First-principles data

We ran LDA on PbSnZn4Ge2As8 (C2, no. 5) (remark: doubtful: it includes the strain energy of another functional's geometry) and found that its energy of mixing from Zn2SnGeAs4 and Zn2PbGeAs4 in the I-4 structure is 0.717 meV/atom.